Calculated properties

crystal  space group  system  functional  result
GeSb4SnTe8  -  nanosheet, biaxial in-plane strain ε = +2%  GGA-PBEsol  strain energy per atom 5.262 meV per atom; average in-plane stress (tensile positive) 2.006 N/m
ScLuTi2O6  P-3m1  -  MACE-MPA-0 (machine-learned potential)  volume per atom 12.1 Å^3/atom